First-principles data

optB88-vdW predicts that HfZr₃Sb₂ (hafnium zirconium antimonide) (P1) (remark: doubtful: it includes the strain energy of another functional's geometry) has an energy of mixing ΔE_mix (reference states: Zr₂Sb and Hf₂Sb, both in space group I4/mmm) of 0.455 meV per atom.